DFT results

r2SCAN+rVV10 gives a surface Al atom (bonded to F and 3 N; 1.7 Å below the adsorbate-free surface's top heavy atom) beside intact adsorbed AlMe2Cl on AlN(0001), with three F for every four top Al atoms (coverage 1.00 per nm²) (remark: the slab has an unscreened polarization field; at best metastable, as a reacted form is lower; a bond of the surface opens) a d_Al-F of 1.66 Å, a minimum Al–N bond length of 1.90 Å and a length of the longest aluminum–nitrogen bond of 1.92 Å.